Crystal & System & Theory & Calculated band gap [eV] \\
\hline
Mg4Pt2GaGe & (11-20) film, about 11 Å thick (on the ordered crystal's own axes), with Hg for the outermost Mg & PBEsol & 0.00 \\